When Cs2Pt3Se4 [Fmmm, no. 69] is calculated with r²SCAN+rVV10 shifted to the HSE06 gap, the real part of the refractive index for E ∥ a at 589 nm is 2.89, the refractive index nb at 589 nm is 2.93 and the refractive index nc at 589 nm is 2.97.
When C10H4Cl2N4S4 [P21/c, no. 14] is calculated with r²SCAN+rVV10 shifted to the HSE06 gap, the n(589 nm) for E ⊥ bc is 1.76, the refractive index nc at 589 nm is 2.57 and the refractive index nb at 589 nm is 6.06.
We ran r²SCAN+U shifted to the HSE06 gap on Ca2MnWO6 [R3, no. 146] and found that its ordinary index no at 589 nm (E ⊥ c) is 2.22 and its refractive index nc at 589 nm is 2.19.
When NaAuS4O14 [P21/c] is calculated with r²SCAN shifted to the HSE06 gap, the RI at 589 nm (53° from the c axis) is 1.60, the refractive index nb at 589 nm is 1.78 and the refractive index for 589 nm light polarised at an angle of 29° to the a-axis is 1.81.
When Rb3CePu2Se6 [C2/m, no. 12] is calculated with r²SCAN+rVV10 shifted to the HSE06 gap, the refractive index at 589 nm nearly normal to the ab plane is 2.10, the refractive index for 589 nm light polarised at an angle of 4° to the a-axis is 2.31 and the refractive index nb at 589 nm is 2.35.
We ran r²SCAN+U+rVV10 shifted to the HSE06 gap on GeVI4 [C2/m, no. 12] and found that its refractive index (589 nm, nearly ⊥ bc plane) is 2.57, its RI at 589 nm (7° from the c axis) is 2.74 and its refractive index nb at 589 nm is 2.75.
When LaAsO3 [P21/c] is calculated with r²SCAN shifted to the HSE06 gap, the refractive index for 589 nm light polarised at an angle of 9° to the a-axis is 2.00, the refractive index nb at 589 nm is 2.05 and the refractive index at 589 nm nearly normal to the ab plane is 2.08.
When C15H13F [Cc, no. 9] is calculated with r²SCAN+rVV10 shifted to the HSE06 gap, the refractive index at 589 nm nearly normal to the ab plane is 1.73, the refractive index nb at 589 nm is 1.91 and the refractive index for 589 nm light polarised at an angle of 3° to the a-axis is 1.93.
We ran r²SCAN+rVV10 shifted to the HSE06 gap on Cs2Tl2MgBr6 [C2/m, no. 12] and found that its refractive index for 589 nm light polarised at an angle of 56° to the a-axis is 1.89, its RI at 589 nm (33° from the c axis) is 1.94 and its refractive index nb at 589 nm is 1.94.
We ran r²SCAN+rVV10 shifted to the HSE06 gap on Rb2K2CdSb2 [R-3m, no. 166] and found that its ordinary index no at 589 nm (E ⊥ c) is 2.53 and its refractive index nc at 589 nm is 3.97.
We ran r²SCAN shifted to the HSE06 gap on Li6CuO4 [P42/nmc, no. 137] and found that its ordinary index no at 589 nm (E ⊥ c) is 1.78 and its refractive index nc at 589 nm is 1.71.
When KTlV2Br8 [R-3, no. 148] is calculated with r²SCAN+U+rVV10 shifted to the HSE06 gap, the ordinary index no at 589 nm (E ⊥ c) is 1.92 and the refractive index nc at 589 nm is 1.94.
When AuAlSe2 [P42/m] is calculated with r²SCAN+rVV10 shifted to the HSE06 gap, the ordinary index no at 589 nm (E ⊥ c) is 2.48 and the refractive index nc at 589 nm is 2.46.
When Ba2SmMoO6 [P-1, no. 2] is calculated with r²SCAN+U shifted to the HSE06 gap, the refractive index for 589 nm light polarised at an angle of 28° to the a-axis is 2.26, the RI at 589 nm (60° from the c axis) is 2.27 and the principal refractive index at 589 nm (12° from b) is 2.31.
We ran r²SCAN+rVV10 shifted to the HSE06 gap on Cs2CoRhS4 [Fddd, no. 70] and found that its real part of the refractive index for E ∥ a at 589 nm is 2.83, its refractive index nb at 589 nm is 2.28 and its refractive index nc at 589 nm is 2.03.
We ran r²SCAN shifted to the HSE06 gap on Cs2Pd(CO3)2 [C2/m, no. 12] and found that its refractive index nc at 589 nm is 1.64, its n(589 nm) for E ⊥ bc is 1.69 and its refractive index nb at 589 nm is 1.85.
We ran r²SCAN+rVV10 shifted to the HSE06 gap on Rb5AuO2Te [P4/mmm, no. 123] and found that its ordinary index no at 589 nm (E ⊥ c) is 1.84 and its refractive index nc at 589 nm is 1.99.
When TlYI4 [C2/m, no. 12] is calculated with r²SCAN+rVV10 shifted to the HSE06 gap, the n(589 nm) for E ⊥ bc is 2.20, the refractive index nb at 589 nm is 2.24 and the refractive index nc at 589 nm is 2.37.
When C8H10N4NiO6 [P21/c] is calculated with r²SCAN+rVV10 shifted to the HSE06 gap, the RI at 589 nm (23° from the c axis) is 1.47, the refractive index nb at 589 nm is 1.79 and the refractive index for 589 nm light polarised at an angle of 31° to the a-axis is 1.82.
When CaLaCuSe3 [Pnma, no. 62] is calculated with r²SCAN+rVV10 shifted to the HSE06 gap, the real part of the refractive index for E ∥ a at 589 nm is 3.16, the refractive index nb at 589 nm is 3.11 and the refractive index nc at 589 nm is 3.34.
When Zn3WN4 [I-42m, no. 121] is calculated with r²SCAN shifted to the HSE06 gap, the ordinary index no at 589 nm (E ⊥ c) is 2.60 and the refractive index nc at 589 nm is 2.62.
We ran r²SCAN+U shifted to the HSE06 gap on Sn2MoO6 [P42/mnm, no. 136] and found that its ordinary index no at 589 nm (E ⊥ c) is 2.20 and its refractive index nc at 589 nm is 2.29.
When KHgInCl6 [P-31c] is calculated with r²SCAN+rVV10 shifted to the HSE06 gap, the ordinary index no at 589 nm (E ⊥ c) is 1.81 and the refractive index nc at 589 nm is 1.79.
When Hg3PuTe2F6 [C2/m, no. 12] is calculated with r²SCAN+rVV10 shifted to the HSE06 gap, the RI at 589 nm (14° from the c axis) is 2.49, the refractive index for 589 nm light polarised at an angle of 15° to the a-axis is 2.54 and the refractive index nb at 589 nm is 2.65.
When Rb3ReF8 [P63mc, no. 186] is calculated with r²SCAN shifted to the HSE06 gap, the ordinary index no at 589 nm (E ⊥ c) is 1.53 and the refractive index nc at 589 nm is 1.54.
We ran r²SCAN+U shifted to the HSE06 gap on manganese(IV) selenite [P21/c, no. 14] and found that its refractive index nb at 589 nm is 2.15, its refractive index at 589 nm nearly normal to the ab plane is 2.15 and its refractive index for 589 nm light polarised at an angle of 3° to the a-axis is 2.30.
We ran r²SCAN+U shifted to the HSE06 gap on FrCoF6 [P-1, no. 2] and found that its refractive index for 589 nm light polarised at an angle of 39° to the a-axis is 1.88, its RI at 589 nm (43° from the c axis) is 1.88 and its principal refractive index at 589 nm (24° from b) is 1.91.
We ran r²SCAN shifted to the HSE06 gap on Ba3Sc2Ge4O14 [C2, no. 5] and found that its refractive index for 589 nm light polarised at an angle of 17° to the a-axis is 1.82, its refractive index nb at 589 nm is 1.82 and its RI at 589 nm (16° from the c axis) is 1.87.
When C10H6F3LiN6 [P-1, no. 2] is calculated with r²SCAN+rVV10 shifted to the HSE06 gap, the RI at 589 nm (40° from the c axis) is 1.52, the principal refractive index at 589 nm (25° from b) is 1.71 and the refractive index for 589 nm light polarised at an angle of 48° to the a-axis is 1.78.
We ran r²SCAN shifted to the HSE06 gap on Cs2Cu2P6O18·8H2O [P-1, no. 2] and found that its principal refractive index at 589 nm (46° from b) is 1.49, its refractive index nc at 589 nm is 1.50 and its refractive index for 589 nm light polarised at an angle of 27° to the a-axis is 1.53.
We ran r²SCAN shifted to the HSE06 gap on plutonyl(VI) sulfate [P21/c, no. 14] and found that its refractive index for 589 nm light polarised at an angle of 10° to the a-axis is 1.81, its RI at 589 nm (26° from the c axis) is 1.85 and its refractive index nb at 589 nm is 1.86.
When C7H7IO [Pca21, no. 29] is calculated with r²SCAN+rVV10 shifted to the HSE06 gap, the real part of the refractive index for E ∥ a at 589 nm is 1.85, the refractive index nb at 589 nm is 1.66 and the refractive index nc at 589 nm is 2.02.